DFT results

According to DFT (r2SCAN), Ru substituting for Ir in MgIrZn2 (I4/mmm) (1 in 9) has a lattice constant a of 3.796 Å, a lattice constant c of 7.934 Å, a mean distance from the doped site to its 12 nearest neighbours of 2.726 Å and a change in volume per atom of -0.075 %.